First-principles data

When V_N+F near the h-BN/1L-WSe₂ interface (1.9 Å into the h-BN from interface 1) is calculated with r2SCAN+rVV10 (remark: one site in one model; shallow levels aren't counted; includes a wider rearrangement of the stack; its depth differs with its charge), the stable charge state across the band gap of monolayer WSe₂ is 0.00 e.